DFT results

Task: estimate the PBEsol result for monoclinic Al5InN6 (C2/m, #12).
Answer: orientationally averaged effective hole mass (harmonic average) 0.996 m_e

Q: What does r2SCAN give for monoclinic Br2Cl2Ti (C2, #5) (remark: doubtful)?
A: The orientationally averaged effective hole mass (harmonic average) is 1.755 m_e.

Q: What does LAK give for monoclinic CGeN8Si2Sn2 (Pm, #6)?
A: The orientationally averaged effective hole mass (harmonic average) is 1.819 m_e.

Task: estimate the PBEsol result for TaVSb2O10 (Cm).
Answer: orientationally averaged effective hole mass (harmonic average) 2.140 m_e

Task: estimate the r2SCAN+rVV10 result for trigonal Ge2S5Sb2 (P-3m1, #164) (remark: doubtful).
Answer: orientationally averaged effective hole mass (harmonic average) 0.288 m_e

Q: What does r2SCAN give for rhombohedral MoSeTe (R3m, #160)?
A: The orientationally averaged effective hole mass (harmonic average) is 0.970 m_e.

Q: What does r2SCAN give for triclinic Al2As3Ga (P1, #1)?
A: The orientationally averaged effective hole mass (harmonic average) is 0.254 m_e.

Task: estimate the PBEsol result for Sc2TiSiO7 (Cm) (remark: doubtful).
Answer: orientationally averaged effective hole mass (harmonic average) 5.115 m_e

Task: estimate the rVV10 result for monoclinic PtS3Se3Sn2 (Cm, #8).
Answer: orientationally averaged effective hole mass (harmonic average) 0.369 m_e

Q: What does PBEsol give for monoclinic ordered Hf0.5Zr0.5Se2 (C2/m, #12)?
A: The orientationally averaged effective hole mass (harmonic average) is 0.280 m_e.

Task: estimate the PBE+D3(BJ) result for monoclinic ordered Hf0.5Zr0.5O2 (C2/m, #12) (remark: doubtful).
Answer: orientationally averaged effective hole mass (harmonic average) 2.561 m_e

Task: estimate the PBE+D3 result for Cd2HgF6 (Immm) (remark: doubtful).
Answer: orientationally averaged effective hole mass (harmonic average) 3.760 m_e

Task: estimate the PBE+U result for trigonal HfO9Pb3TiZr (P3m1, #156) (remark: doubtful).
Answer: orientationally averaged effective hole mass (harmonic average) 0.689 m_e

Q: What does LDA give for rhombohedral PPbTe3 (R-3, #148)?
A: The orientationally averaged effective hole mass (harmonic average) is 0.372 m_e.

Task: estimate the PBE+D3 result for monoclinic AlGa2Li3O6 (C2/m, #12) (remark: doubtful).
Answer: orientationally averaged effective hole mass (harmonic average) 0.827 m_e

Q: What does non-SCC DFTB+LJ (tight binding) give for a two-dimensional crystal of r-BN (1L)?
A: The orientationally averaged effective hole mass (harmonic average) is 0.639 m_e.

Task: estimate the AM05 result for monoclinic Hg3Mg3SSe5 (Cm, #8).
Answer: orientationally averaged effective hole mass (harmonic average) 0.188 m_e and mixing energy relative to MgHgS2 and MgHgSe2 in the R3m structure 5.490 meV/atom

Q: What does PBEsol give for monoclinic Cd4MgSe3Te5Zn3 (Pm, #6)?
A: The orientationally averaged effective hole mass (harmonic average) is 0.189 m_e and the mixing energy relative to Cd4Zn4Se3Te5 and Cd4Mg4Se3Te5 in the Pm structure is -1.424 meV/atom.

Task: estimate the PBE result for orthorhombic Bi2Hf4KNaO12 (Pmm2, #25).
Answer: orientationally averaged effective hole mass (harmonic average) 1.750 m_e

Q: What does PBEsol give for rhombohedral Cl3Cs2F3Tl2 (R3m, #160)?
A: The orientationally averaged effective hole mass (harmonic average) is 1.108 m_e.

Task: estimate the rev-vdW-DF2 result for a two-dimensional crystal of monoclinic ordered Sn0.25Ge0.75Se (P2_1/m, #11) (1L).
Answer: orientationally averaged effective hole mass (harmonic average) 0.201 m_e

Q: What does LDA give for monoclinic As7S12Sb (Pm, #6) (remark: doubtful)?
A: The orientationally averaged effective hole mass (harmonic average) is 0.692 m_e.

Task: estimate the PBEsol result for monoclinic CO6SiTi (P2, #3) (remark: doubtful).
Answer: orientationally averaged effective hole mass (harmonic average) 1.947 m_e

Task: estimate the PBEsol result for monoclinic CdS4SeZn4 (Cm, #8).
Answer: orientationally averaged effective hole mass (harmonic average) 0.326 m_e and mixing energy relative to Cd5S4Se and Zn5S4Se in the Imm2 structure 7.764 meV/atom